1. 2 H added to a regular C-C bond near the interface of SiO2 on polar-face 4H-SiC (model 4), 1.1 Å into the 4H-SiC from interface 1, the Si face, (0001), of 4H-SiC against SiO2: DFT (r2SCAN) (remark: one site in one model; shallow levels aren't counted; the passivant doesn't stay bonded at the defect; its depth differs with its charge) stable charge state at the VBM of 4H-SiC 2 e, q at EF = E_CBM (4H-SiC) 0.00 e